Compound & Space group & experimental value & Theory & Remark & Result \\
\hline
Fe$_{6}$Ge$_{5}$(021) & #12 & - & DFT (r2SCAN) & - & surface energy σ 1.19 J m⁻² \\
ε-indium(III) sulfide & - & In2S3 (I41/amd): cohesive energy 3.45 eV per atom (heats of formation); In2S3 (β, I41/amd): density 4.63 g/cm³ (300 K) & DFT (r2SCAN) & - & volumetric mass density 4.85 g/cm^3; decomposition energy ΔE$_{d}$ (compound minus competing phases) 21 meV per atom; atomization energy per atom 3.48 eV per atom \\
InOOH-type scandium oxyhydroxide & - & - & r2SCAN+rVV10 & - & magnetic moment per atom 0.00 μB per atom \\
Ba$_{2}$ZnTeO$_{6}$ & #225 & - & AFQMC on cohesion (with the RPA's size correction) & - & AFQMC atomization energy per atom 4.66 eV per atom; correlation fraction of the cohesive energy (E$_{coh}$^corr/E$_{coh}$) 46 % \\
cubic Laves phase ThMg$_{2}$(311) & - & - & DFT (r2SCAN) & - & electron work function 3.49 eV \\
Y$_{2}$W$_{2}$O$_{7}$ & #12 & - & r2SCAN+U+rVV10 & the magnetic order is undecided & site magnetic moment (max.) 1.44 Bohr magnetons; J$_{s}$ 0.00 T; ferromagnetic stabilization energy relative to the lowest competing magnetic order -10 meV per magnetic atom \\
NbCoSi & #62 & - & DFT (r2SCAN) & - & volume per atom 13.2 Å^3/atom \\
InAsSe(001) & #62 & - & r2SCAN+rVV10 & - & surface energy σ 0.19 J m⁻² \\